Computed values

| Crystal | System | Method | Remark | Result |
|---|---|---|---|---|
| Si(110) covered with hydrogen except at the reacting site | band of the Si-H stretch of SiH bonded to Ge and two Si (one mode per cell) at the reacting site after the step SiH2Cl2(g) → SiHCl2* + H* (at two bonded surface atoms (bare Ge and bare Ge)), supercell cross-section 1.3 nm² | GGA-PBEsol | not checked against measurements; the product may have lower forms; rough, from few k-points | infrared intensity (per cell, summed over both in-plane directions) 110 km/mol |
| a-SiO2 (4.1 OH/nm²) | band of the umbrella of CH3 bonded to C (one mode per cell) at the reacting site after the step O-H* + Si(nPr)Cl3 → O-Si(nPr)Cl2* + HCl, supercell cross-section 1.5 nm² | rev-vdW-DF2 | not checked against measurements; one small patch, and a learned potential made the glass; the product may have lower forms | infrared intensity (per cell, field normal to the surface) 0.5 km/mol |